First-principles data

ZnO (#186), cleavage along the (0001) plane, wz, cut across a 1.98 Å interplanar spacing, Zn/O terminations on opposite sides | r²SCAN | rigid decohesion energy at an opening of 0.15 Å 0.159 J/m^2 | rigid decohesion energy at an opening of 0.3 Å 0.506 J/m^2 | rigid decohesion energy at an opening of 0.45 Å 0.929 J/m^2 | rigid decohesion energy at an opening of 0.6 Å 1.368 J/m^2 | rigid decohesion energy at an opening of 0.8 Å 1.918 J/m^2 | rigid decohesion energy at an opening of 1.05 Å 2.494 J/m^2
Cu (#225), cleavage along a (100) plane doped with Ta at Cu sites, 1 Ta per 4 primitive in-plane unit cells (planar density 3.92 × 10¹⁴ cm⁻²), electrically neutral cell, fracture plane between layers initially 1.79 Å apart | r²SCAN | rigid decohesion energy at an opening of 0.25 Å 0.274 J/m^2 | rigid decohesion energy at an opening of 0.45 Å 0.718 J/m^2 | rigid decohesion energy at an opening of 0.61 Å 1.121 J/m^2 | rigid decohesion energy at an opening of 0.65 Å 1.223 J/m^2 | rigid decohesion energy at an opening of 0.9 Å 1.837 J/m^2 | rigid decohesion energy at an opening of 1.4 Å 2.793 J/m^2